DFT results

crystal	symmetry	theory	energy of formation [eV per atom]
Ge3 Hf5	P6₃/mcm, no. 193	GGA-PBEsol	-0.75